Calculated properties

formula & space group & method & result \\
\hline
Rb$_3$Bi$_2$SbTe$_6$ & C2/m & r2SCAN+rVV10 & hole band mass in a direction inclined at 2° to [100] 0.99 mₑ; hole effective mass along the b axis 1.2 mₑ; m$_h$* (2° from c*) 18 mₑ \\
MnSe3O9 & Cc & r2SCAN+U & hole band mass in a direction inclined at 17° to [100] 21 mₑ \\
FrRb$_4$F$_5$ & C2/m & r²SCAN & hole effective mass along the b axis 8.6 mₑ; m$_h$* (18° from c*) 19 mₑ \\
C$_{20}$H$_{26}$Cl$_4$F$_2$N$_8$P$_4$ & P-1 & r2SCAN+rVV10 & effective hole mass 5° away from the [1−10] direction 4.9 mₑ; hole effective mass at 11° from the c axis 22 mₑ; effective hole mass 15° away from the [110] direction 36 mₑ \\
EuCrGeO$_5$ & Pbam & r2SCAN+U & hole effective mass along the b axis 6.0 mₑ; m$_h$* (∥ a) 9.8 mₑ \\
Ba$_2$CoInO$_5$ & P2$_1$ & r2SCAN+U & hole effective mass along the b axis 3.0 mₑ; hole band mass in a direction inclined at 6° to [100] 6.5 mₑ; m$_h$* (6° from c*) 34 mₑ \\
CoTcO$_5$ & C2/c & r2SCAN+U & hole effective mass along c 0.46 mₑ; hole effective mass along the b axis 1.6 mₑ; effective mass of holes normal to the (100) plane 3.9 mₑ \\
MnVF$_4$ & Cmmm & r2SCAN+U & hole effective mass along c 4.4 mₑ \\